| Formula | Symmetry | System | Method | Remark | Result |
|---|---|---|---|---|---|
| (010)-oriented orthorhombic RbSr2TaO5 surface | Immm, #71 | 9.4 Å film | r2SCAN | - | specific surface energy 1.15 J/m² |
| tetragonal RhSn2 | I4/mcm, #140 | As-for-Sn substitution (As_Sn), 1 in 16 | PBEsol | - | ΔE_sub 0.51 eV |
| MnCr2TaO8 | - | (010) film, about 10 Å thick (on the ordered crystal's own axes), with Se for the outermost O | PBEsol | - | density of states within about 0.2 eV of the Fermi energy 0.443 states/eV per atom; spin polarization near EF 61.61 %; largest atomic spin magnetic moment 2.635 μ_B |
| CuBiSF2 | Cmcm | (110) surface, 11.0 Å film | r²SCAN+SOC | doubtful: it includes the strain energy of another functional's geometry | specific surface energy 0.27 J/m² |
| (001)-oriented orthorhombic plutonium surface | Fddd, #70 | 10.5 Å film | HSE06 | - | work function 3.14 eV |
| Cu2TeCl6 | - | neutral Te vacancy in a sheet, 36-atom cell | r2SCAN | - | work function 6.23 eV |
| LaPd4In2 | I4/mmm | (101) surface, 13.1 Å film | optB88-vdW | doubtful: it includes the strain energy of another functional's geometry | specific surface energy 1.14 J/m² |
| (100)-oriented tetragonal Nb4CrN5 surface | I4/m, #87 | 13.7 Å film | r2SCAN | doubtful | work function 3.27 eV |
| hexagonal SrRuGe3 | P63/mmc, #194 | - | PBEsol | - | c33 194.2 GPa; c44 61.29 GPa; Poisson's ratio νH in the Hill approximation 0.249; longitudinal wave speed cL in a polycrystal 5.085 km s⁻¹; isotropic aggregate VS 2.938 km s⁻¹; ΘD (elastic) 364.2 K |
| monoclinic SnSO5 | C2/c, #15 | - | MACE-MPA-0 (machine-learned potential) | - | polycrystalline shear modulus in the Voigt-Reuss-Hill approximation 32.25 GPa; Young's modulus E in the Hill approximation 81.87 GPa; Poisson's ratio νH in the Hill approximation 0.269; longitudinal wave speed cL in a polycrystal 5.094 km s⁻¹; isotropic aggregate VS 2.862 km s⁻¹; ΘD (elastic) 394.3 K |
| NbNi2Al | P63/mmc | (11-20) surface, 10.0 Å film | r2SCAN | - | work function 4.69 eV |
| monoclinic ordered Na0.75Li0.25N3 | C2/m, #12 | - | HSE06 | - | orientationally averaged effective hole mass (harmonic average) 2.048 m_0 |
| rhombohedral ordered MgSe0.5Te0.5 | R3m, #160 | - | GW (G₀W₀@r²SCAN) | - | calculated width of the largest electronic gap close to EF 3.149 eV; calculated highest occupied to lowest unoccupied eigenvalue gap 3.149 eV |
| trigonal Sc3HfC2S2 | P3m1, #156 | Te-for-S substitution (Te_S) (next to 3 Hf and 3 Sc), 1 in 8 | r2SCAN | - | density of states within about 0.4 eV of the Fermi energy 0.270 states/eV per atom |
| monoclinic Ba2SiO2S2 | P21/m, #11 | As-for-S substitution (As_S) (5-fold site), 1 in 8 | PET-OMat-S (machine-learned potential) | - | ΔE_sub 2.85 eV |
| triclinic LaFeAl11 | P-1, #2 | - | LDA | - | density of states within about 0.4 eV of the Fermi energy 0.466 states/eV per atom |